{"compound": "SnGe3Si", "space_group": "Cm", "system": "In substituting for Ge (site 1 of 6), 1 in 18", "method": "vdW-DF3-opt2", "remark": "doubtful: it includes the strain energy of another functional's geometry", "ΔE_sub [eV]": 0.5}
{"compound": "Ta15W", "space_group": "Pm-3m", "system": "Nb substituting for Ta (site 1 of 4), 1 in 30", "method": "r2SCAN+SOC", "ΔE_sub [eV]": 0.0}